| Formula | Space group | System | Theory | Shortest Hf–Se separation, defect charge +2 [Å] | Distance of the Hf atom from the lattice site, charge +2 [Å] | Shortest Hf–Se separation, defect charge +1 [Å] | Distance of the Hf atom from the lattice site, charge +1 [Å] |
|---|---|---|---|---|---|---|---|
| ordered Mg0.125Zn0.875Se | F-43m | Hf_Mg, chemically ordered alloy | hybrid DFT (HSE06) | 2.52 | 0.03 | 2.58 | 0.02 |